{"compound": "amorphous InGaZnO4 with 6.9 OH per nm²", "system": "surface O atom (bonded to H and Ga, and to Zr of the adsorbate; donating an H bond to O; 0.5 Å below the adsorbate-free surface's top heavy atom) beside reacted ZrCp(NMe2)3 (turned into C11H24N3Zr (with H from the slab, on Ga and O)), coverage 0.86 per nm²", "method": "r2SCAN on r2SCAN+rVV10 geometries", "remark": "one small patch, and a learned potential made the glass; the surface is metastable, as it has a lower form; other products may be lower", "ground-state QTAIM charge of O [e]": -1.31, "q_Bader(O) with the core hole (hole charge included) [e]": -0.87}
{"compound": "reaction 1/2 [RuF5]2(g) + 5 Al(CH3)3(g) → Ru(s) + 5 Al(CH3)2F(g) + 5 CH3(g)", "method": "ωB97M-V with measured sublimation enthalpies", "remark": "this method missed its lab check", "heat of reaction at 298 K (ΔH) [eV]": -3.35}
{"compound": "rearranged form of amorphous SiO2 with F", "system": "one impact of a neutral 25 eV Ar atom, incident along the normal, on a line that passes 0.56 Å from F 1.4 Å below the top and 0.92 Å from Si 2.3 Å below the top, slab at 0 K, at the moment of the greatest force on the projectile", "method": "r2SCAN+rVV10 on r2SCAN geometries", "remark": "not checked against measurements; one trajectory, not a mean; a learned potential made the glass", "PE vs. resting slab + distant projectile [eV]": 8.44}